C2H7B7ClIP2 (P21/c) was studied in r2SCAN+rVV10, where its mean Bader charge (C) equals -1.80 e, its mean Bader charge (H) equals -0.39 e, its mean Bader charge (B) equals 0.91 e, its mean Bader charge (P) equals 0.49 e, its mean Bader charge (I) equals -0.33 e and its mean Bader charge (Cl) equals -0.73 e. Within DFT-r2SCAN, ScRu4Ge3 (I4/mmm) is found to have a mean Bader charge (Sc) of 1.50 e, a mean Bader charge (Ru) of -0.57 e and a mean Bader charge (Ge) of 0.26 e. Within r2SCAN+rVV10, YbHAt (P4/nmm) is found to have a mean Bader charge (Yb) of 1.44 e, a mean Bader charge (H) of -0.74 e and a mean Bader charge (At) of -0.70 e. Tl2PbNpF8 (I-4m2) was studied in r2SCAN+U, where its mean Bader charge (Tl) equals 0.90 e, its mean Bader charge (Pb) equals 1.64 e, its mean Bader charge (Np) equals 2.83 e and its mean Bader charge (F) equals -0.78 e. SrPd5Sn2 (Immm) was studied in DFT-r2SCAN, where its mean Bader charge (Sr) equals 1.42 e, its mean Bader charge (Pd) equals -0.48 e and its mean Bader charge (Sn) equals 0.50 e. CaPdAs (Pnma) was studied in DFT-r2SCAN, where its mean Bader charge (Ca) equals 1.40 e, its mean Bader charge (Pd) equals -0.58 e and its mean Bader charge (As) equals -0.82 e. Within r2SCAN+rVV10, C10H6N2S2 (C2/c) is found to have a mean Bader charge (C) of 0.19 e, a mean Bader charge (H) of 0.09 e, a mean Bader charge (N) of -1.29 e and a mean Bader charge (S) of 0.07 e. Zr6RuSe2 (P-62m) was studied in DFT-r2SCAN, where its mean Bader charge (Zr) equals 0.93 e, its mean Bader charge (Ru) equals -2.32 e and its mean Bader charge (Se) equals -1.62 e. Bi2NiCrO6 (P21/c) was studied in r2SCAN+U, where its mean Bader charge (Bi) equals 2.02 e, its mean Bader charge (Ni) equals 1.35 e, its mean Bader charge (Cr) equals 1.94 e and its mean Bader charge (O) equals -1.22 e. Within r2SCAN+rVV10, K2Pa2USe6 (C2/m) is found to have a mean Bader charge (K) of 0.81 e, a mean Bader charge (Pa) of 1.99 e, a mean Bader charge (U) of 1.83 e and a mean Bader charge (Se) of -1.24 e. Li4AgCrCl8 (Cmmm) was studied in r2SCAN+U, where its mean Bader charge (Li) equals 0.92 e, its mean Bader charge (Ag) equals 0.59 e, its mean Bader charge (Cr) equals 1.66 e and its mean Bader charge (Cl) equals -0.74 e. BaHgNiF6 (P-31c) was studied in r2SCAN+U, where its mean Bader charge (Ba) equals 1.76 e, its mean Bader charge (Hg) equals 1.31 e, its mean Bader charge (Ni) equals 1.49 e and its mean Bader charge (F) equals -0.76 e. Within r2SCAN+rVV10, C11H12ClF3N2O2RuS (P-1) is found to have a mean Bader charge (N) of -1.43 e, a mean Bader charge (H) of 0.09 e, a mean Bader charge (Ru) of 1.11 e, a mean Bader charge (C) of 0.24 e, a mean Bader charge (O) of -1.38 e and a mean Bader charge (S) of 3.34 e. Within DFT-r2SCAN, BaAl2SiS6 (P1) is found to have a mean Bader charge (Ba) of 1.60 e, a mean Bader charge (Al) of 2.34 e, a mean Bader charge (Si) of 2.70 e and a mean Bader charge (S) of -1.50 e. Ba2SrCaPd (P4/mmm) was studied in DFT-r2SCAN, where its mean Bader charge (Ba) equals 0.87 e, its mean Bader charge (Sr) equals -0.34 e, its mean Bader charge (Ca) equals 0.66 e and its mean Bader charge (Pd) equals -2.06 e. Ca2GaBiAs (P21/m) was studied in r2SCAN+rVV10, where its mean Bader charge (Ca) equals 1.41 e, its mean Bader charge (Ga) equals -0.22 e, its mean Bader charge (Bi) equals -1.00 e and its mean Bader charge (As) equals -1.61 e. Within r2SCAN+rVV10, Au5Sn2Sb2 (C2/m) is found to have a mean Bader charge (Au) of -0.53 e, a mean Bader charge (Sn) of 0.77 e and a mean Bader charge (Sb) of 0.56 e. Within DFT-r2SCAN, Hf2NbAu (P4/mmm) is found to have a mean Bader charge (Hf) of 1.04 e, a mean Bader charge (Nb) of -0.50 e and a mean Bader charge (Au) of -1.59 e. PbGd2I2 (P-3m1) was studied in r2SCAN+rVV10, where its mean Bader charge (Pb) equals -1.85 e, its mean Bader charge (Gd) equals 1.63 e and its mean Bader charge (I) equals -0.71 e. Within DFT-r2SCAN, MgSn4 (P21/c) is found to have a mean Bader charge (Mg) of 1.47 e and a mean Bader charge (Sn) of -0.37 e. Dy3Pd2Ga9 (Immm) was studied in DFT-r2SCAN, where its mean Bader charge (Dy) equals 1.51 e, its mean Bader charge (Pd) equals -0.83 e and its mean Bader charge (Ga) equals -0.32 e. Sc3Pt2 (R-3) was studied in DFT-r2SCAN, where its mean Bader charge (Sc) equals 1.58 e and its mean Bader charge (Pt) equals -2.37 e. Within r2SCAN+rVV10, CsGdMgTe3 (Cmcm) is found to have a mean Bader charge (Cs) of 0.79 e, a mean Bader charge (Gd) of 1.77 e, a mean Bader charge (Mg) of 1.59 e and a mean Bader charge (Te) of -1.38 e. Sr2Ru12P7 (P-6) was studied in DFT-r2SCAN, where its mean Bader charge (Sr) equals 1.33 e, its mean Bader charge (Ru) equals -0.03 e and its mean Bader charge (P) equals -0.33 e.